First-principles data

r²SCAN+rVV10 predicts that a (001)-oriented tetragonal Ba$_{4}$InO surface (space group I4$_{1}$/a) (thickness t = 4.5 Å) has a computed band gap of 0.00 eV.
GGA-PBEsol gives rhombohedral Ni$_{2}$PtSi$_{4}$ (space group R-3m) a lowest optical phonon at the zone centre (negative if imaginary) of 74.51 cm⁻¹.
DD-r²SCANH gives monoclinic Ga$_{2}$MgSe$_{2}$Te$_{2}$ (space group C2) a computed widest gap near the Fermi level of 2.640 eV and a computed gap between filled and empty levels of 2.640 eV.
r²SCAN predicts that a neutral Cu-on-Ni antisite in TiNi2Cu (space group P4/mmm) (32-atom cell, from the pure elements) has a formation energy of 0.60 eV.